DFT results

monoclinic nickel tungstate [C2/m], at 300 K by r2SCAN+U -> lattice component of thermal conductivity (κ_l) 5.8 W/(m K), lattice thermal conductivity κ_l in the absence of isotopic disorder 5.8 W/(m K), lattice thermal conductivity κ_L for 100 nm grains 3.4 W/(m K), lattice thermal diffusivity 2.3 mm²/s, isochoric heat capacity per unit volume 2.48 MJ/(m³ K), heat-capacity-weighted relative anharmonic linewidth (% of phonon frequency) 1.8
rhombohedral CaFe2O7B2 [R32] by r2SCAN+U and HSE06 -> static dielectric constant 6.2
LaSiBO5 stillwellite [P31] by DFT (r2SCAN) -> maximum thickness-shear electromechanical coupling coefficient k² 2.1 %, maximum e_31,f of a clamped film 0.60 C/m², maximum piezoelectric energy-harvesting figure of merit (FOM) 3.5 GPa
monoclinic silver fluorosulfate [P21] by DFT (r2SCAN) (remark: signs depend on the cell's orientation) -> piezoelectric matrix element e34 (stress-charge form) -0.13 C/m², piezoelectric matrix element e36 (stress-charge form) 0.01 C/m²
rhombohedral Ba7PdB6O18 [R-3] by r2SCAN + SOC (remark: The holes are so heavy that they may hop rather than move in bands, which the calculation assumes) -> intrinsic a-axis conductivity normalised by the relaxation time τ at 900 K 1.9e-05 ×10¹⁸ per Ω m s, σ_c/τ (undoped, 900 K) 2.7e-05 ×10¹⁸ per Ω m s
Ga5As3Se3 [Pmm2] by r2SCAN and r2SCAN+rVV10 -> highest infrared-active longitudinal optical mode frequency 299 cm^-1
tetragonal copper thiophosphate [I-42m] by DFT (r2SCAN) -> maximum thickness-shear electromechanical coupling coefficient k² 0.5 %, maximum e_31,f of a clamped film 0.16 C/m², maximum piezoelectric energy-harvesting figure of merit (FOM) 0.3 GPa
trigonal calcium carbonate [P321], negative charge carriers (e⁻) by HSE06 + SOC -> maximum S²σ/τ at room temperature for abs(S) ≥ 100 μV/K 5.6 ×10¹⁰ W/(m K² s)
monoclinic RbSbB2O6 [Cc] by DFT (r2SCAN) -> electron Fröhlich parameter α_e 2.59, conduction-band polaron binding energy 160 meV, m*_pol (electron) 1.0 m_e, Fröhlich electron-phonon coupling parameter for holes 6.71, ⟨ħω_LO⟩ 59 meV
monoclinic Ti3Sr2O8 [C2/m], negative charge carriers (e⁻) by HSE06 + SOC -> thermopower at 900 K for a doping level of 1e+18 cm⁻³ -813 μV K⁻¹, thermopower at 900 K for a doping level of 1e+19 cm⁻³ -614 μV K⁻¹, thermopower at 900 K for a doping level of 1e+20 cm⁻³ -416 μV K⁻¹, thermopower at 900 K for a doping level of 1e+21 cm⁻³ -219 μV K⁻¹
orthorhombic Pt3MgO6 [Cmmm], mobile holes (h⁺) by HSE06 + SOC -> thermopower at 600 K for a doping level of 1e+18 cm⁻³ 712 μV K⁻¹, thermopower at 600 K for a doping level of 1e+19 cm⁻³ 513 μV K⁻¹, thermopower at 600 K for a doping level of 1e+20 cm⁻³ 313 μV K⁻¹, thermopower at 600 K for a doping level of 1e+21 cm⁻³ 100 μV K⁻¹
B1 yttrium bismuthide, negative charge carriers (e⁻) by r2SCAN + SOC (remark: The undoped crystal's own electrons and holes change the coefficient by 10 μV/K or more up to 10²¹ per cm³ at 300 K, up to 10²¹ at 600 K and up to 10²¹ at 900 K, and the second set's often at heavier doping and lower temperature too. Those values hang on the overlap, and on giving electrons and holes the same relaxation time. r2SCAN can close a real gap. HSE06 gives these bands no gap) -> thermopower at 600 K for a doping level of 1e+18 cm⁻³ -13 μV K⁻¹, thermopower at 600 K for a doping level of 1e+19 cm⁻³ -13 μV K⁻¹, thermopower at 600 K for a doping level of 1e+20 cm⁻³ -14 μV K⁻¹, thermopower at 600 K for a doping level of 1e+21 cm⁻³ -17 μV K⁻¹
InCrMo2O8 [P-3m1] by r2SCAN+U (remark: has imaginary modes) -> most negative vibrational frequency of the lattice -45 cm^-1, frequency of the highest phonon mode 991 cm^-1
cubic calcium titanate [Pm-3m], negative charge carriers (e⁻) by r2SCAN + SOC -> thermopower at 600 K for a doping level of 1e+18 cm⁻³ -695 μV K⁻¹, thermopower at 600 K for a doping level of 1e+19 cm⁻³ -497 μV K⁻¹, thermopower at 600 K for a doping level of 1e+20 cm⁻³ -303 μV K⁻¹, thermopower at 600 K for a doping level of 1e+21 cm⁻³ -131 μV K⁻¹
orthorhombic Zn4Pd4La3 [Immm] by DFT (r2SCAN) -> Δa/a_0 in percent at a ΔV/V_0 of 1% 0.25, percentage b-axis strain at 1% volumetric strain 0.40, axial strain ε_c (%) at a volume strain of 1% 0.35
Mg4Ir2GeSi [P-6m2] by DFT (r2SCAN) -> temperature coefficient of resistance (TCR) at room temperature 0.38 % per K, electrical resistivity at 77 K 1.5 uOhm cm, 8 nm wire resistivity at room temperature along the best of three axes 16 uOhm cm, current-weighted electron mean free path at room temperature 18 nm, Drude scattering time τ at room temperature 18 fs, electronic contribution to the thermal conductivity at room temperature (Wiedemann–Franz law) 70 W/(m K)
cubic perovskite lanthanum titanium trioxide, Ti 2p3/2 core-level photoemission by r2SCAN+U -> core-level binding energy referenced to the Fermi level 456.09 eV
orthorhombic Sr5P4 [Cmce] by r2SCAN + SOC (remark: The undoped crystal's own electrons and holes change the coefficient by 10 μV/K or more up to 10¹⁸ per cm³ at 900 K, and the second set's often at heavier doping and lower temperature too. Those values hang on the gap, and on giving electrons and holes the same relaxation time. r2SCAN usually makes a gap too narrow. HSE06 gives these bands a gap of 1.49 eV) -> Seebeck coefficient at zero doping and 600 K with 1/τ(E) ∝ DOS(E) 717 μV K⁻¹, Seebeck coefficient at zero doping and 900 K with 1/τ(E) ∝ DOS(E) 427 μV K⁻¹
tetragonal InAgGeSe4 [I-4], at 300 K by r2SCAN+rVV10 -> wavenumber below which vibrational modes carry 50% of the heat current 25 cm^-1, wavenumber below which vibrational modes carry 90% of the heat current 50 cm^-1
trigonal VTa2Ba3O9 [P-3m1], at 300 K by r2SCAN+U -> 3rd-order/2nd-order force ratio in percent for thermal displacements with classical statistics 14, 100 × τ_4ph⁻¹/τ_total⁻¹ for heat-carrying modes 5, percent of lattice heat conduction due to interband phonon tunneling 5
Hf2Ge [I4/mcm], at 600 K by DFT (r2SCAN) (remark: metallic, and in good metals electrons carry most of the heat; by r2SCAN, their part is 31 W/(m K) at 300 K; the lattice part leaves out scattering by electrons, so may be too high) -> lattice component of thermal conductivity (κ_l) 9.7 W/(m K), lattice thermal conductivity κ_l in the absence of isotopic disorder 10 W/(m K), lattice thermal conductivity κ_L for 100 nm grains 6.3 W/(m K), lattice thermal diffusivity 4.6 mm²/s, isochoric heat capacity per unit volume 2.13 MJ/(m³ K), heat-capacity-weighted relative anharmonic linewidth (% of phonon frequency) 0.70
rhombohedral IrMnS3 [R-3], at 600 K by DFT (r2SCAN) -> median phonon MFP for thermal transport 35 nm, median v_g of heat-carrying phonons 2.4 km/s, median τ_ph (heat carriers) 12 ps
orthorhombic rubidium difluoroiodate [Pca21] by DFT (r2SCAN) (remark: signs depend on the cell's orientation) -> piezoelectric constant d15 14.8 pC/N, piezoelectric constant d24 5.0 pC/N, piezoelectric constant d31 1.8 pC/N, piezoelectric constant d32 -13.4 pC/N, piezoelectric constant d33 22.3 pC/N
rhombohedral Sr6CaHfB6O18 [R-3] by DFT (r2SCAN) -> average on-site harmonic force constant for strontium 111 N/m, average on-site harmonic force constant for calcium 137 N/m, average on-site harmonic force constant for hafnium 435 N/m, average on-site harmonic force constant for boron 618 N/m, average on-site harmonic force constant for oxygen 302 N/m
Ba6Mg7F26 [Immm], electrons by HSE06 + SOC -> thermopower at 900 K for a doping level of 1e+18 cm⁻³ -548 μV K⁻¹, thermopower at 900 K for a doping level of 1e+19 cm⁻³ -351 μV K⁻¹, thermopower at 900 K for a doping level of 1e+20 cm⁻³ -167 μV K⁻¹
monoclinic Nb3CaO8 [Cm] by PBEsol+U -> maximum longitudinal piezoelectric stress coefficient 1.42 C/m², abs(d_h) 5.5 pC/N, effective g_33 along the optimum direction 74.1 mV m/N, largest squared thickness coupling factor 3.5 %, maximum e_31,f of a clamped film 3.33 C/m²
Na2Li3FeO4 [Pnnm] by r2SCAN+U -> isochoric specific heat capacity (298 K) 1.03 J/g·K
orthorhombic Mn2Mg3O8 [Cmce], at 300 K by r2SCAN+U -> median phonon MFP for thermal transport 39 nm, median v_g of heat-carrying phonons 4.0 km/s, median τ_ph (heat carriers) 10 ps
hexagonal Al5C3N [P63/mmc] by DFT (r2SCAN) -> rms displacement of Al along c at 298 K 0.070 Å, u_rms of Al perpendicular to c at 298 K 0.063 Å, rms displacement of C along c at 298 K 0.066 Å, u_rms of C perpendicular to c at 298 K 0.061 Å, rms displacement of N along c at 298 K 0.056 Å, u_rms of N perpendicular to c at 298 K 0.060 Å
GeRuS [Pmn21], electrons by r2SCAN + SOC (remark: The undoped crystal's own electrons and holes change the coefficient by 10 μV/K or more up to 10¹⁸ per cm³ at 600 K and up to 10¹⁹ at 900 K, and the second set's often at heavier doping and lower temperature too. Those values hang on the gap, and on giving electrons and holes the same relaxation time. r2SCAN usually makes a gap too narrow. HSE06 gives these bands a gap of 1.34 eV) -> thermopower at room temperature for a doping level of 1e+18 cm⁻³ -579 μV K⁻¹, thermopower at room temperature for a doping level of 1e+19 cm⁻³ -383 μV K⁻¹, thermopower at room temperature for a doping level of 1e+20 cm⁻³ -203 μV K⁻¹, thermopower at room temperature for a doping level of 1e+21 cm⁻³ -84 μV K⁻¹
orthorhombic FeKCl3 [Pnma], at 300 K by r2SCAN+U -> κ_L along a in a single 100 nm grain 0.73 W/(m K), b-axis lattice thermal conductivity of a single 100 nm grain 1.6 W/(m K), intragrain lattice thermal conductivity along c for a grain size of 100 nm 0.64 W/(m K)
Fe2P-type dimanganese phosphide [P-62m] by DFT (r2SCAN) -> per-axis rms displacement of Mn atoms from equilibrium at 298 K 0.070 Å, per-axis rms displacement of P atoms from equilibrium at 298 K 0.068 Å